formula & space group & system & method & remark & result \\
\hline
Al & Fm3̄m, #225 & Al vacancy at an intrinsic stacking fault on the (111) plane & r2SCAN (VASP) & - & relaxation volume Ω_rel in the bulk-like region distant from the fault -3.4 Å3 \\
Ag & - & substitutional Cd impurity & DFT (PBEsol) & this method missed its lab check & relaxation volume 2.7 Å3; slope of the defect formation energy versus biaxial strain in the (111) plane (tensile positive) -22 meV/%; slope of defect formation energy vs. axial tensile strain, uniaxial stress in the [100] direction -3 meV/% \\
4H-SiC & P6₃mc, #186 & complex formed by interstitial H and substitutional P on the C site, lowest-energy structure taken separately for each charge & DD-r2SCAN & not checked against measurements & relaxation volume in charge state 0 14.2 Å3; formation energy sensitivity to equibiaxial tensile strain in the (001) plane for the defect with charge 0, ∂E_form/∂ε -359 meV/%; dE_f/dε for uniaxial stress ∥ [100] (ε > 0 in tension, q = 0, min. over orientations) -145 meV/%; rate of change of the formation energy with uniaxial-stress tensile strain along [100], q = 0, highest value over orientations -142 meV/% \\
cubic diamond (C) & - & substitutional Sb impurity, lowest-energy structure taken separately for each charge & HSE06 hybrid DFT & - & relaxation volume in charge state 0 17.4 Å3; formation energy sensitivity to equibiaxial tensile strain in the (001) plane for the defect with charge 0, ∂E_form/∂ε -899 meV/%; dE_f/dε for uniaxial stress ∥ [110] (ε > 0 in tension, q = 0, min. over orientations) -508 meV/%; rate of change of the formation energy with uniaxial-stress tensile strain along [110], q = 0, highest value over orientations -382 meV/% \\
Fe & Im3̄m, #229 & C diffusing interstitially, FM, at the highest saddle point for 3D diffusion, C coordinated by 4 Fe & RPBE & rough, from a coarse k-mesh & relaxation volume 11.0 Å3 \\
diamond cubic Si & Fd-3m & interstitial Co, in its lowest form at each charge & HSE06 hybrid DFT & the spin is unsure & relaxation volume in charge state 0 5.9 Å3; formation energy sensitivity to equibiaxial tensile strain in the (001) plane for the defect with charge 0, ∂E_form/∂ε -45 meV/%; dE_f/dε (uniaxial stress ∥ [110], tensile ε > 0, q = 0) -21 meV/% \\
GaAs & - & interstitial N, most stable configuration on the diffusion path & r2SCAN meta-GGA & this method missed its lab check & relaxation volume in charge state 0 11.3 Å3 \\
AlAs & - & As-on-Al antisite defect, lowest-energy structure taken separately for each charge & r2SCAN meta-GGA & not checked against measurements & trace of the relaxation volume tensor for q = +1, EF at the VBM 5.9 Å3; charge-state +1 relaxation volume, Fermi level pinned to the conduction band edge 2.7 Å3; formation energy shift per percent of tensile biaxial (001) strain, q = +1, at EF = EV -29 meV/%; dE_f/dε (uniaxial stress ∥ [110], tensile ε > 0, q = +1, EF = E_VBM) -14 meV/% \\
monoclinic HfO2 & P21/c & interstitial O next to interstitial O, in its lowest form at each charge & DD-r2SCAN & not checked against measurements & trace of the relaxation volume tensor for q = +2, EF at the VBM 8.1 Å3; charge-state +2 relaxation volume, Fermi level pinned to the conduction band edge 10.6 Å3; formation energy shift per percent of tensile biaxial (001) strain, q = +2, at EF = EV -81 meV/%; dE_f/dε (uniaxial stress ∥ [100], tensile ε > 0, q = +2, EF = E_VBM) -3 meV/% \\
rhombohedral LaAlO₃ & R3̄c, #167 & interstitial F, most stable configuration on the diffusion path & r2SCAN meta-GGA & rough, as the host's stress is far from linear; a rival form or path lies close; depends on the cell's size; not checked against measurements & trace of the relaxation volume tensor for q = -1, EF at the VBM 13.9 Å3; charge-state -1 relaxation volume, Fermi level pinned to the conduction band edge 14.8 Å3 \\
cubic Y₂O₃ & Ia3̄, #206 & complex formed by interstitial H and substitutional Si on the Y site, lowest-energy structure taken separately for each charge & r2SCAN meta-GGA & not checked against measurements & trace of the relaxation volume tensor for q = +2, EF at the VBM -9.2 Å3; charge-state +2 relaxation volume, Fermi level pinned to the conduction band edge -0.5 Å3; (dE_f/dε_∥)_min over orientations, (001) biaxial strain, tension positive, q = +2, EF = E_VBM 42 meV/%; upper bound over defect orientations of the formation energy change per unit tensile biaxial strain in the (001) plane, charge +2, Fermi level at VBM 119 meV/%; minimum ∂E_form/∂ε over orientations, uniaxial tension along [110] with lateral relaxation, charge state +2, Fermi level at Ev 1 meV/%; max ∂E_form/∂ε for [110] uniaxial stress, tension positive, maximum taken over orientations, charge state q = +2, εF = VBM 66 meV/% \\
β-Ga₂O₃ & - & complex formed by a missing O atom and substitutional N on the O site, most stable configuration on the diffusion path & HSE06 hybrid DFT & a rival form or path lies close; not checked against measurements & trace of the relaxation volume tensor for q = -1, EF at the VBM 1.1 Å3; charge-state -1 relaxation volume, Fermi level pinned to the conduction band edge -6.4 Å3 \\
rock-salt ZrN & Fm3̄m, #225 & interstitial C, most stable configuration on the diffusion path & RPBE & not checked against measurements & relaxation volume 11.7 Å3 \\
CoSi₂ & Fm3̄m, #225 & substitutional Al on the Si site & r2SCAN meta-GGA & - & relaxation volume in a 192-site supercell 3.3 Å3; shortest defect–Co distance 2.37 Å; Q_Bader(Al), defect atom 2.20 e \\
Ta₂N & P3̄1m, #162 & interstitial Cl, energetically most favorable site, Cl dislodges N and takes its place, 6 Ta and 1 N around Cl, host N moved off regular sites & r2SCAN meta-GGA & rough, from a coarse k-mesh & relaxation volume 14.7 Å3 \\
α-Co & - & substitutional Zr impurity & DFT (PBEsol) & the same calculation in RPBE missed its lab check & relaxation volume 8.7 Å3; slope of the defect formation energy versus biaxial strain in the (001) plane (tensile positive) -176 meV/%; slope of defect formation energy vs. axial tensile strain, uniaxial stress in the [100] direction -52 meV/% \\